Q: What does transition-state theory on optB88-vdW//r2SCAN+rVV10 give for the reaction HfCp(NMe2)3 → Hf(C5H5)(NMe2)2* + NMe2* (HfCp(NMe2)3 = (cyclopentadienyl)tris(dimethylamido)hafnium) at a full inhibitor layer of 1-octanethiol (bound by OctSH → C8H17S* + ½ H2; 6.1 per nm²), less one molecule per cell, on clean copper (111) surface (1.48 nm² cell, gas at 10 Pa) (remark: not checked against measurements; a lower path may exist; a surface atom is drawn up, over an unknown barrier; an inhibitor lifts off the surface, over an unknown barrier; from a constrained structure, not a true saddle; includes a rearrangement of the surface; the final products' energy is unknown; the inhibitors move aside, over an unknown barrier; with estimated vibrations)?
A: The log10(net TOF / s⁻¹) at 150 °C, without competing reactions is -78.5, the log10(net TOF / s⁻¹) at 250 °C, without competing reactions is -64.5 and the log10(net TOF / s⁻¹) at 350 °C, without competing reactions is -55.1.

Task: estimate the transition-state theory on rev-vdW-DF2//r2SCAN+rVV10 result for the reaction RuO4 → RuO3* + O* on disordered RuO2 layer on Ru(0001), with 3.8 OH per nm² (a model of ruthenium's native oxide) (1.57 nm² cell, gas at 10 Pa) (remark: this method missed its lab check on sticking probabilities; a structure isn't fully relaxed; includes a rearrangement of the surface; its electronic state is in doubt; one patch of a glass that a learned potential made; the product can fall back, so it assumes a further step that takes 1 s; with estimated vibrations).
Answer: log10(net TOF / s⁻¹) at 150 °C, without competing reactions -6.4, log10(net TOF / s⁻¹) at 250 °C, without competing reactions -5.3, log10(net TOF / s⁻¹) at 350 °C, without competing reactions -5.4 and log10(net TOF / s⁻¹) at 450 °C, without competing reactions -6.6

Task: estimate the transition-state theory on optB88-vdW//r2SCAN+rVV10 result for the reaction MoCl5 → MoCl4* + Cl* at a full inhibitor layer of butylamine (bound by BuNH2 → C4H10N* + ½ H2; 5.9 per nm²), less one molecule per cell, on bare Mo(110) (1.54 nm² cell, gas at 10 Pa) (remark: not checked against measurements; from a constrained structure, not a true saddle; other bonds change too; the adsorbed precursor is ionized, so this holds only at about one per cell; the rate leaves out the wait in a deeper state, so may be far too fast; the top may be a constrained point on the way into the layer; with estimated vibrations).
Answer: log10(net TOF / s⁻¹) at 250 °C, without competing reactions 4.0, log10(net TOF / s⁻¹) at 400 °C, without competing reactions 4.1 and log10(net TOF / s⁻¹) at 550 °C, without competing reactions 4.0

Q: What does transition-state theory on r2SCAN+rVV10 give for the reaction O-H* + Mo(MeCp)(CO)2(NO) → O-Mo(CO)2(NO)* + MeCpH (Mo(MeCp)(CO)2(NO) = dicarbonyl(methylcyclopentadienyl)(nitrosyl)molybdenum) at a full inhibitor layer of acetylacetone (enol) (bound by Hacac + OH* → C5H7O2* + H2O; 3.6 per nm²) on non-crystalline Al$_2$O$_3$ with 7.2 surface OH groups per square nanometer (1.11 nm² cell, gas at 10 Pa) (remark: not checked against measurements; a surface atom is drawn up, over an unknown barrier; an unconfirmed saddle; one patch of a glass that a learned potential made; the slab has a lower form; with estimated vibrations)?
A: The log10(net TOF / s⁻¹) at 150 °C, without competing reactions is -28.3, the log10(net TOF / s⁻¹) at 250 °C, without competing reactions is -23.4 and the log10(net TOF / s⁻¹) at 350 °C, without competing reactions is -20.0.

Q: What does transition-state theory on rev-vdW-DF2//r2SCAN+rVV10 give for the reaction HfCl4 → HfCl3* + Cl* at a full inhibitor layer of (dimethylamino)trimethylsilane (bound by SiMe3(NMe2) + H* → SiC3H9* + C2H7N; 2.5 per nm²), less one molecule per cell, on non-crystalline HfO$_2$ with 6.7 surface OH groups per square nanometer (1.19 nm² cell, gas at 10 Pa) (remark: not checked against measurements; an unconfirmed saddle; in the adsorbed product the ligand only bridges to the surface; one patch of a glass that a learned potential made; the product can fall back, so it assumes a further step that takes 1 s; with estimated vibrations)?
A: The log10(net TOF / s⁻¹) at 150 °C, without competing reactions is -3.9, the log10(net TOF / s⁻¹) at 250 °C, without competing reactions is -3.0 and the log10(net TOF / s⁻¹) at 350 °C, without competing reactions is -2.4.

Q: What does transition-state theory on rev-vdW-DF2//r2SCAN+rVV10 give for the reaction O-H* + AsH3 → O-AsH2* + H2 on dehydrated amorphous SiO$_2$ with 1.4 free OH groups per nm² and strained, exposed Si atoms (1.45 nm² cell, gas at 10 Pa) (remark: this method missed its lab check on sticking probabilities; one patch of a glass that a learned potential made; the slab has a lower form; with estimated vibrations)?
A: The log10(net TOF / s⁻¹) at 150 °C, without competing reactions is -22.5, the log10(net TOF / s⁻¹) at 250 °C, without competing reactions is -17.9, the log10(net TOF / s⁻¹) at 350 °C, without competing reactions is -14.8 and the log10(net TOF / s⁻¹) at 450 °C, without competing reactions is -12.5.

Q: What does transition-state theory on ωB97M-V//r2SCAN+rVV10 give for the reaction N-H* + SiHCl3 → N-SiHCl2* + HCl on amorphous Si$_3$N$_4$ surface with 4.3 NH$_2$ nm⁻² and 4.3 NH nm⁻² (1.16 nm² cell, gas at 10 Pa) (remark: r2SCAN+rVV10 missed its lab check on sticking probabilities; includes a surface proton's move; its edge-sharing tetrahedra may be unusually reactive; one patch of a glass that a learned potential made; the adsorbed by-product has given its proton to another atom; the slab has a lower form)?
A: The log10(net TOF / s⁻¹) at 150 °C, without competing reactions is 2.7, the log10(net TOF / s⁻¹) at 250 °C, without competing reactions is 2.0, the log10(net TOF / s⁻¹) at 350 °C, without competing reactions is 1.5 and the log10(net TOF / s⁻¹) at 450 °C, without competing reactions is 1.1.

Q: What does transition-state theory on optB88-vdW//r2SCAN+rVV10 give for the reaction N-H* + SiMe3(NMe2) → N-SiMe3* + HNMe2 (SiMe3(NMe2) = (dimethylamino)trimethylsilane) on NH-terminated TiN(111) (a full NH monolayer on the sites of the next N layer) (0.93 nm² cell, gas at 10 Pa) (remark: r2SCAN+rVV10 missed its lab check on sticking probabilities)?
A: The log10(net TOF / s⁻¹) at 150 °C, without competing reactions is -27.0, the log10(net TOF / s⁻¹) at 250 °C, without competing reactions is -22.7, the log10(net TOF / s⁻¹) at 350 °C, without competing reactions is -19.7 and the log10(net TOF / s⁻¹) at 450 °C, without competing reactions is -17.6.

Q: What does transition-state theory on r2SCAN+rVV10 give for the reaction C2H5S* → C2H4 + SH* at a full inhibitor layer of ethanethiol (bound by EtSH → C2H5S* + ½ H2; 6.3 per nm²) on clean ruthenium (0001) surface (1.57 nm² cell) (remark: this method missed its lab check on layers' densities and losses; a higher saddle may lie on the way; the loss may only thin the layer; the path was followed in a higher electronic state; the saddle covers only part of the step; with estimated vibrations)?
A: The log10(net TOF / s⁻¹) at 150 °C, without competing reactions is -5.7, the log10(net TOF / s⁻¹) at 250 °C, without competing reactions is -2.1, the log10(net TOF / s⁻¹) at 350 °C, without competing reactions is 0.3 and the log10(net TOF / s⁻¹) at 450 °C, without competing reactions is 2.1.

Q: What does transition-state theory on rev-vdW-DF2//r2SCAN+rVV10 give for the reaction MoO2Br2 → MoO2Br2* (in which the surface's N-H bond parts) on AlN(0001) with every outermost Al atom capped, 75% by NH$_2$ and 25% by NH$_3$ (1.00 nm² cell, gas at 10 Pa) (remark: this method missed its lab check on sticking probabilities; includes a surface proton's move; the polar slab has an unscreened field; the product can fall back, so it assumes a further step that takes 1 s; with estimated vibrations)?
A: The log10(net TOF / s⁻¹) at 150 °C, without competing reactions is -8.1, the log10(net TOF / s⁻¹) at 250 °C, without competing reactions is -9.3, the log10(net TOF / s⁻¹) at 350 °C, without competing reactions is -10.1 and the log10(net TOF / s⁻¹) at 450 °C, without competing reactions is -10.7.

Q: What does transition-state theory on r2SCAN+rVV10 give for the reaction O-H* + RuO4 → O* and (RuO4·H)* on amorphous MoO$_3$ with 4.1 OH/nm² (model of the native oxide on Mo) (1.46 nm² cell, gas at 10 Pa) (remark: this method missed its lab check on sticking probabilities; a lower path may exist; one patch of a glass that a learned potential made; the product can fall back, so it assumes a further step that takes 1 s; with estimated vibrations)?
A: The log10(net TOF / s⁻¹) at 150 °C, without competing reactions is -18.0, the log10(net TOF / s⁻¹) at 250 °C, without competing reactions is -16.8, the log10(net TOF / s⁻¹) at 350 °C, without competing reactions is -16.0 and the log10(net TOF / s⁻¹) at 450 °C, without competing reactions is -15.3.

Task: estimate the transition-state theory on HSE06-D3(BJ)//r2SCAN+rVV10 result for the reaction MoCl5 → MoCl4* + Cl* at a full inhibitor layer of acetic acid (bound by AcOH + OH* → C2H3O2* + H2O; 5.7 per nm²), less one molecule per cell, on wurtzite CoO(0001) with 5.7 bridging OH per nm² (a model of cobalt's native oxide) (1.40 nm² cell, gas at 10 Pa) (remark: not checked against measurements; from a constrained structure, not a true saddle; in the adsorbed product the ligand only bridges to the surface; its electronic state is in doubt; other bonds change too; the rate leaves out the wait in a deeper state, so may be far too fast; the top may be a constrained point on the way into the layer; with estimated vibrations).
Answer: log10(net TOF / s⁻¹) at 250 °C, without competing reactions 1.4, log10(net TOF / s⁻¹) at 400 °C, without competing reactions 1.1 and log10(net TOF / s⁻¹) at 550 °C, without competing reactions 0.9

Q: What does transition-state theory on ωB97M-V//r2SCAN+rVV10 give for the reaction O-[C6H11]* + Ru(EtCp)2 → O-Ru(EtCp)* + [C6H11]EtCp (Ru(EtCp)2 = bis(ethylcyclopentadienyl)ruthenium) at a full inhibitor layer of 3-hexyne (bound by hexyne + H* → C6H11*; 3.0 per nm²), less one molecule per cell, on hydroxylated m-ZrO$_2$($\bar{1}$11), bridging OH coverage 4.5 nm⁻² (1.33 nm² cell, gas at 10 Pa) (remark: not checked against measurements; from a constrained structure, not a true saddle; other bonds change too; the reference layer relaxed to a lower form; the separated products may be too high; with estimated vibrations)?
A: The log10(net TOF / s⁻¹) at 150 °C, without competing reactions is -35.0, the log10(net TOF / s⁻¹) at 250 °C, without competing reactions is -28.6 and the log10(net TOF / s⁻¹) at 350 °C, without competing reactions is -24.3.

Task: estimate the transition-state theory on HSE06-D3(BJ)//r2SCAN+rVV10 result for the reaction O-H* + Ru(tmm)(CO)3 → O-Ru(CO)3(tmm·H)* (Ru(tmm)(CO)3 = tricarbonyl(trimethylenemethane)ruthenium) at a full inhibitor layer of acetic acid (bound by AcOH + OH* → C2H3O2* + H2O; 3.9 per nm²), less one molecule per cell, on amorphous Ta2O5 with 4.7 OH per nm² (1.27 nm² cell, gas at 10 Pa) (remark: not checked against measurements; one patch of a glass that a learned potential made; the product can fall back, so it assumes a further step that takes 1 s; the slab has a lower form; with estimated vibrations).
Answer: log10(net TOF / s⁻¹) at 150 °C, without competing reactions -6.1, log10(net TOF / s⁻¹) at 250 °C, without competing reactions -7.3 and log10(net TOF / s⁻¹) at 350 °C, without competing reactions -8.4

Task: estimate the transition-state theory on r2SCAN+rVV10 result for the reaction MoO2Br2 → MoO2Br* + Br* on clean platinum (111) surface (1.07 nm² cell, gas at 10 Pa) (remark: this method missed its lab check on sticking probabilities; its electronic state is in doubt; the adsorbed molecule has a nearly broken bond; the product can fall back, so it assumes a further step that takes 1 s).
Answer: log10(net TOF / s⁻¹) at 150 °C, without competing reactions 1.8, log10(net TOF / s⁻¹) at 250 °C, without competing reactions 3.4, log10(net TOF / s⁻¹) at 350 °C, without competing reactions 3.2 and log10(net TOF / s⁻¹) at 450 °C, without competing reactions 2.7

Task: estimate the transition-state theory on optB88-vdW//r2SCAN+rVV10 result for the reaction MoO2Cl2 → MoO2Cl2* (between the inhibitors) at a full inhibitor layer of pyridine (bound by pyridine → C5H4N* + H*; 3.8 per nm²) on pristine C54-TiSi$_2$(001) (1.57 nm² cell, gas at 10 Pa) (remark: not checked against measurements; a lower path may exist; from a constrained structure, not a true saddle; the adsorbed precursor is ionized, so this holds only at about one per cell; the product can fall back, so it assumes a further step that takes 1 s; the slab has a lower form; the top may be a constrained point on the way into the layer; with estimated vibrations).
Answer: log10(net TOF / s⁻¹) at 250 °C, without competing reactions 3.4, log10(net TOF / s⁻¹) at 400 °C, without competing reactions -0.4 and log10(net TOF / s⁻¹) at 550 °C, without competing reactions -2.8

Task: estimate the transition-state theory on rev-vdW-DF2//r2SCAN+rVV10 result for the reaction [C5H14NSi]* + TaCl5 → Cl* + [C5H14NSi]TaCl4* at a full inhibitor layer of (dimethylamino)trimethylsilane (bound by SiMe3(NMe2) → SiC5H14N* + ½ H2; 2.0 per nm²) on clean tungsten (110) surface (1.48 nm² cell, gas at 10 Pa) (remark: not checked against measurements; an unconfirmed saddle; its electronic state is in doubt; other bonds change too; the product can fall back, so it assumes a further step that takes 1 s; with estimated vibrations).
Answer: log10(net TOF / s⁻¹) at 250 °C, without competing reactions -3.5, log10(net TOF / s⁻¹) at 400 °C, without competing reactions -3.1 and log10(net TOF / s⁻¹) at 550 °C, without competing reactions -4.5

Task: estimate the transition-state theory on HSE06-D3(BJ)//r2SCAN+rVV10 result for the reaction HfCp2Me2 → Hf(C5H5)2Me* + Me* (opening one of the surface's Si-Si bonds; HfCp2Me2 = bis(cyclopentadienyl)dimethylhafnium) on Si(100)-(2×1):H with one H per dimer atom (1.18 nm² cell, gas at 10 Pa) (remark: r2SCAN+rVV10 missed its lab check on sticking probabilities; a lower path may exist; with estimated vibrations).
Answer: log10(net TOF / s⁻¹) at 150 °C, without competing reactions -19.7, log10(net TOF / s⁻¹) at 250 °C, without competing reactions -16.4, log10(net TOF / s⁻¹) at 350 °C, without competing reactions -14.1 and log10(net TOF / s⁻¹) at 450 °C, without competing reactions -12.5